Compound & Space group & Method & Remark & Result \\
\hline
TiLi4O4 & Cmcm, #63 & r²SCAN+rVV10 & - & self-trapping energy EST for electrons 1.06 eV; electron polaron level below the CBM 2.27 eV; E_CBM − E_level for an electron self-trapped on titanium 2.27 eV \\
PbCaO3 & R3c, #161 & DFT-r2SCAN & no self-trapped carrier was found & self-trapping energy EST for electrons 0.00 eV \\
AlYO3 & Pnma, #62 & DFT-r2SCAN & - & self-trapping energy EST for electrons 0.44 eV; electron polaron level below the CBM 1.48 eV \\
foordite Nb2SnO6 & - & DFT-r2SCAN & - & self-trapping energy EST for electrons 0.21 eV; electron polaron level below the CBM 0.87 eV \\
RhVO4 & Cmcm & DFT-r2SCAN & no self-trapped carrier was found & self-trapping energy EST for electrons 0.00 eV \\
V2O5 & Pmmn, #59 & r²SCAN+rVV10 & - & self-trapping energy EST for electrons 0.14 eV; electron polaron level below the CBM 0.48 eV \\
NaTaTeO6 & P312 & DFT-r2SCAN & - & self-trapping energy EST for electrons 0.28 eV; electron polaron level below the CBM 1.53 eV; self-trapping energy EST of an electron polaron on a metal or metalloid atom 0.28 eV \\
NbNa3O4 & P2/c, #13 & DFT-r2SCAN & - & self-trapping energy EST for electrons 0.82 eV; electron polaron level below the CBM 2.00 eV; E_CBM − E_level for an electron self-trapped on niobium 2.00 eV \\
Ge3Te2O12 & P21/c, #14 & DFT-r2SCAN & - & self-trapping energy EST for electrons 0.04 eV; electron polaron level below the CBM 1.17 eV \\
TiPbBa2O6 & R-3m, #166 & DFT-r2SCAN & no self-trapped carrier was found & self-trapping energy EST for electrons 0.00 eV \\